Calculated properties

r2SCAN + SOC run on Cs2KIrCl6 [Fm-3m] finished: valence-band spin splitting = 0.00 meV, k-linear spin-splitting coefficient of the valence band = 0.00 eV Å, CB spin splitting = 0.00 meV, conduction-band spin-splitting coefficient α = 0.00 eV Å